- Bi1 Nb1 Ti2 Zr4 (Amm2): vdW-DF2 formation energy 0.1 eV/atom
- Mg3Y3Pd2Au (P-62m): PET-MAD-S 1.6 (machine-learned potential) formation energy -0.7 eV/atom
- Al5 Ni1 Pt3 (P3m1): MS-B86bl (remark: doubtful: it includes the strain energy of another functional's geometry) formation energy -0.7 eV/atom
- CoPt2Ni (Pmm2): GGA-PBEsol formation energy 0.0 eV/atom
- Co3 Pd2 (P63/mmc): TM (remark: doubtful: it includes the strain energy of another functional's geometry) formation energy 0.1 eV/atom
- P1 Sr2 (Fd-3m): OFR2 (remark: doubtful: it includes the strain energy of another functional's geometry) formation energy -1.0 eV/atom
- At6 Rb2 Te1 (I4/m): WC (remark: doubtful: it includes the strain energy of another functional's geometry) formation energy -0.8 eV/atom
- Ca1 I1 Mg1 Sb1 (R-3m), nanosheet, 1-layer: rVV10 formation energy -1.1 eV/atom